Simulation summary

Task: estimate the r2SCAN result for ZnAu₂Ca₃ (Pnma).
Answer: average QTAIM charge of Ca 1.36 e, average QTAIM charge of Au -1.85 e and average QTAIM charge of Zn -0.40 e